Calculations on a film of Mo₃B₂(100) [P4/mbm] on AgCu₂PS₄(110) [Pmn2₁] with r2SCAN+rVV10 yield a smallest cross-interface atomic separation of 1.84 Å and an interface dipole of -0.60 eV.